Calculated properties

monoclinic zirconium(IV) oxide, defect pair of a fluorine atom occupying an oxygen lattice site and a carbon atom occupying an oxygen lattice site, charge 0, spin 1/2, on the O site with 4 Zr at a mean 2.21 Å and the O site with 3 Zr at a mean 2.09 Å, about C1 symmetry, nucleus: O with 4 Zr at 2.15 to 2.30 Å, 2.59 Å from the atom with the most spin
functional: DD-PBE0 on HSE06 geometries
remark: this charge is never the stable one
isotropic ¹⁷O hyperfine constant A_iso: -21.5 MHz
axial component of the ¹⁷O hyperfine tensor, (A∥ − A_iso)/2: -9.63 MHz
¹⁷O quadrupolar coupling constant CQ: -1.08 MHz
Voronoi spin population of the atom: 0.062 electrons